{"formula": "Li2Sn2Se3", "sg": "C2/m", "xc": "r2SCAN meta-GGA", "formation energy from the elements [eV atom⁻¹]": -0.8}
{"formula": "HfTiN2", "sg": "R-3m", "case": "interstitial Fe", "xc": "DFT (PBEsol)", "binding energy of a single interstitial Fe atom [eV]": -4.81, "effective volume of one added iron atom [Å3]": 16.4, "difference in total cell magnetic moment (with minus without one interstitial Fe atom) [μB]": 0.00}
{"formula": "tetragonal LiSn4Te5", "sg": "No. 139", "xc": "r²SCAN+rVV10", "volume [Å3/atom]": 30}
{"formula": "monoclinic Ni3Pt7", "sg": "No. 12", "case": "neutral Pt vacancy defect", "xc": "r2SCAN meta-GGA", "vacancy-induced change in total magnetic moment [μB]": 0.48}
{"formula": "tetragonal Rb16Hg7TiF32", "sg": "No. 123", "xc": "r²SCAN0", "volume [Å3/atom]": 21}
{"formula": "orthorhombic CaLaGe2", "sg": "No. 38", "xc": "r2SCAN meta-GGA", "calculated E_gap [eV]": 0.0}
{"formula": "ThNi", "sg": "Pnma", "xc": "r2SCAN meta-GGA", "magnetization M [μB per atom]": 0.1}
{"formula": "orthorhombic ScZr2N3", "sg": "No. 71", "xc": "r²SCAN+rVV10, for its lowest face", "surface energy [J m⁻²]": 1.83, "Φ [eV]": 2.07}
{"formula": "rhombohedral Pt7MoN16", "sg": "No. 148", "xc": "r2SCAN meta-GGA", "formation energy from the elements [eV atom⁻¹]": 0.4}
{"formula": "tetragonal Mg14HgZnO16", "sg": "No. 123", "xc": "HSE06 hybrid DFT", "magnetization M [μB per atom]": 0.0}
{"formula": "triclinic Lu8FeGe3O20", "sg": "No. 1", "xc": "r2SCAN meta-GGA", "volume [Å3/atom]": 13}
{"formula": "orthorhombic Nb3C", "sg": "No. 59", "case": "O interstitial", "xc": "r2SCAN meta-GGA", "binding energy of a single interstitial O atom [eV]": 3.30, "effective volume of one added oxygen atom [Å3]": 6.1, "difference in total cell magnetic moment (with minus without one interstitial O atom) [μB]": 0.00}
{"formula": "Nb3Te4", "sg": "P63/m", "case": "(21-30) surface", "xc": "DFT (PBEsol)", "surface energy γ [J m⁻²]": 0.7}
{"formula": "Zr2ZnAl3", "sg": "R-3m", "case": "(20-25) surface", "xc": "r2SCAN meta-GGA", "surface energy γ [J m⁻²]": 2.0}
{"formula": "Hf4AuC2N", "sg": "R-3m", "xc": "r2SCAN meta-GGA", "ρ [g/cm3]": 13.90, "energy relative to the most stable decomposition products [meV atom⁻¹]": 36, "atomization energy per atom [eV atom⁻¹]": 7.34, "N(EF) [per eV per atom]": 0.38}
{"formula": "tetragonal La3Mg3Ru2", "sg": "No. 123", "xc": "r2SCAN meta-GGA", "formation energy from the elements [eV atom⁻¹]": -0.1}
{"formula": "tetragonal ScMg12", "sg": "No. 139", "xc": "r2SCAN meta-GGA", "ρ [g/cm3]": 1.86, "energy relative to the most stable decomposition products [meV atom⁻¹]": 56, "atomization energy per atom [eV atom⁻¹]": 1.84, "N(EF) [per eV per atom]": 0.42}
{"formula": "tetragonal Sr5Sn2Bi", "sg": "No. 140", "xc": "DFT (PBEsol)", "remark": "the magnetic order is undecided", "magnetization M [μB per atom]": 0.0}
{"formula": "tetragonal CuZn2AlSe4", "sg": "No. 121", "xc": "HSE06 hybrid DFT", "calculated E_gap [eV]": 2.3}
{"formula": "Ti2V2C3", "sg": "C2/m", "xc": "r2SCAN meta-GGA", "elongation of the Wulff shape": 1.04, "Wulff shape flatness": 1.04, "relative area of the most exposed facet family in the Wulff construction [%]": 64.1, "⟨γ⟩_Wulff [J m⁻²]": 2.23, "nanoparticle formation energy (size 5 nm) [eV atom⁻¹]": -0.601, "equilibrium crystal shape (ECS) sphericity Ψ": 0.83}
{"formula": "orthorhombic Li2SiO3", "sg": "No. 36", "case": "neutral O vacancy defect", "xc": "HSE06 hybrid DFT", "vacancy-induced change in total magnetic moment [μB]": 0.00}
{"formula": "Sr2ErMoO6", "sg": "P21/c", "xc": "r2SCAN meta-GGA", "ρ [g/cm3]": 6.48, "energy relative to the most stable decomposition products [meV atom⁻¹]": -1}
{"formula": "Sc4Pt3Ga", "sg": "Im-3m", "xc": "r2SCAN meta-GGA", "ρ [g/cm3]": 9.68, "energy relative to the most stable decomposition products [meV atom⁻¹]": 32, "atomization energy per atom [eV atom⁻¹]": 5.65, "N(EF) [per eV per atom]": 0.48}
{"formula": "triclinic Pb2Te5", "sg": "No. 1", "xc": "r²SCAN+rVV10", "volume [Å3/atom]": 35}